Calculated properties

formula  system  functional  remark  result
perovskite-phase SrTiO3 with 2 niobium substituted for titanium and 1 strontium vacancy for every 4 formula units  lowest-energy configuration found, zero stress, space group C2, pseudocubic axes with a ≤ b ≤ c  PBEsol on r2SCAN+rVV10 geometries  not checked against measurements  mean Born effective charge Z*aa of Sr 2.48 e; site-averaged b-axis Born effective charge of strontium 2.49 e; mean Z*cc(Sr) 2.55 e; mean Born effective charge Z*aa of Ti 7.50 e; site-averaged b-axis Born effective charge of titanium 7.37 e; mean Z*cc(Ti) 7.00 e
periodic (111) heterostructure of alternating SrTiO3 and CaZrO3 perovskite layers  2 and 2 cation planes in turn, stress-free, space group R3, pseudocubic axes a ≤ b ≤ c  PBEsol on r2SCAN+rVV10 geometries  not checked against measurements  mean Born effective charge Z*aa of Sr 2.50 e; site-averaged b-axis Born effective charge of strontium 2.50 e; mean Z*cc(Sr) 2.50 e; mean Born effective charge Z*aa of Ca 2.45 e; site-averaged b-axis Born effective charge of calcium 2.45 e; mean Z*cc(Ca) 2.45 e
perovskite SrHfO3 with 1 Al for Hf and 1 F for O in 8 formula units  lowest arrangement found, stress-free, space group P1, pseudocubic axes a ≤ b ≤ c  PBEsol on r2SCAN+rVV10 geometries  not checked against measurements  mean Born effective charge Z*aa of Sr 2.52 e; site-averaged b-axis Born effective charge of strontium 2.53 e; mean Z*cc(Sr) 2.54 e; mean Born effective charge Z*aa of Hf 5.59 e; site-averaged b-axis Born effective charge of hafnium 5.58 e; mean Z*cc(Hf) 5.49 e